wurtzite ZnO (P6₃mc, #186), Au-on-Zn substitution (Au_Zn), total magnetization (μB): 1 for q = +2, 0 for q = +1
functional: HISS
mass-weighted displacement ΔQ between the charge states (+2/+1): 2.33 amu^½ Å
largest displacement of an atom between the charge states (+2/+1): 0.17 Å

the reactant complex of the gas-phase protolysis SiF2(OH)2 + H2O → SiF(OH)3 + HF, singlet
functional: ωB97M-V//ωB97X-D3(BJ)
remark: not checked against measurements
enthalpy at 298 K relative to the separated reactants: -30.3 kJ/mol

single He atom inserted into amorphous MoN, in one cell, at the most stable site, with nearby atoms N 2.21, N 2.28, N 2.30, N 2.36, N 2.41, N 2.46, Mo 2.60, Mo 2.65, Mo 2.74, Mo 2.79, Mo 2.82, Mo 2.85, Mo 3.04 Å away, without zero-point energy
functional: r2SCAN
remark: not checked against measurements; a learned potential made the glass
solution energy at the most stable site (per atom, from He gas): 1.03 eV

complex formation in aqueous solution according to [Ag(C₂H₈N₂)(H₂O)₂]⁺ + C₂H₈N₂ ⇄ [Ag(C₂H₈N₂)₂]⁺ + 2 H₂O, ligand, in any protonation state: ethylenediamine
functional: ωB97M-V/C-PCM//B3LYP-D4 with no outer waters
remark: the same calculation in ωB97M-V/SMD missed its lab check
log10 of the binding constant at 25 °C: 8.7

bare Au(111), ordered monolayer of the carboxylic acid C13H10O2 (R-COOH → RCOO* + ½ H2, R = biphenyl-4-yl), 3.92 molecules per nm², 2 per cell
functional: rev-vdW-DF2
remark: not checked against measurements; without the herringbone reconstruction
reaction energy per molecule (from the uncoated surface and the gas, negative if favourable): -0.30 eV
reaction energy per area (from the uncoated surface and the gas, negative if favourable): -1.2 eV/nm²
work function of the uncoated surface: 5.50 eV

AlN (P63mc), C on Al's site at the threading edge (a-type) dislocation, Burgers vector 1/3⟨11-20⟩, line along [0001], glide plane (1-100), core structure: 4 ring, one defect per 10.0 Å of line
functional: HSE06 on r2SCAN geometries
remark: the same calculation in r2SCAN missed its lab check in Si; the clean core has a lower form, which was corrected for; the core shifts or is rebuilt, so it depends on the defects' spacing
binding energy to the dislocation (positive if they attract, Fermi level 0.5 eV above the valence band): 5.22 eV
binding energy to the dislocation (positive if they attract, Fermi level 3.72 eV above the valence band): 5.40 eV

the reaction (MeCp)* → cyclo[C(CH2)CHCHCHCH]* + H* on Rh(100)
functional: r2SCAN+rVV10//rev-vdW-DF2
remark: the same calculation in rev-vdW-DF2 missed its lab check
activation barrier from the adsorbed reactant: 0.30 eV

hydroxylated (101) face of α-cristobalite SiO₂ with 4.9 OH nm⁻² present as single silanols, band of the Si-O stretch of OH bonded to Si (mixed with the motion of the slab's own bonds; 3 modes per cell) at the reacting site after the step Hf-O-H* + ZnEt2 → Hf-O-ZnEt* + C2H6 (earlier: HfCl4 binds at O-H and loses Cl as HCl, then H2O replaces the grafted group's Cl with OH, releasing HCl (three times)), 1.6 nm² supercell
functional: rev-vdW-DF2
remark: such values missed their lab check in r2SCAN+rVV10; the product may have lower forms
harmonic wavenumber (intensity-weighted mean): 924 cm-1

V_O near the a-La₂O₃/a-HfO₂ interface, site in the amorphous HfO₂ film, 5.2 Å off interface 2, CN = 3 (Hf)
functional: r2SCAN
remark: one site in one model; the glass itself may hold the carrier; includes a wider rearrangement of the stack; not converged with the cell's size; a lower structure may be missing; the same calculation in HSE06 missed its lab check
transition level above valence band of amorphous La2O3 (+2/0): 2.96 eV

HfSiO₄ (I4₁/amd, #141), Moᵢ diffusion, path: the lowest for long-range travel along one line, charge +2
functional: r2SCAN
remark: not checked against measurements
migration barrier: 1.08 eV
migration volume (positive if pressure raises the barrier): 2.8 Å³

elementary step CH₂CNHCH₂* + * → CH₂CNHCH* + H* on Ni(111)
functional: RPBE//rev-vdW-DF2
activation barrier from the adsorbed reactant: 0.62 eV

single Ta adatom at a type-A step edge (square microfacet) of Cu(111)
functional: transition-state theory on PBEsol with r2SCAN+rVV10's prefactor
remark: the same calculation in r2SCAN+rVV10 missed its lab check on barriers; the adatom is metastable, as it's lower once it enters or rearranges the surface; functionals disagree on its spin; the prefactor is assumed, and may be tenfold off; only a scale, as the barrier is under 3 kT
rate per path of descending the step by exchange (25 °C): 1.4e+12 s⁻¹
rate per path of descending the step by exchange (100 °C): 1.4e+12 s⁻¹
rate per path of descending the step by exchange (250 °C): 1.5e+12 s⁻¹
rate per path of descending the step by exchange (400 °C): 1.5e+12 s⁻¹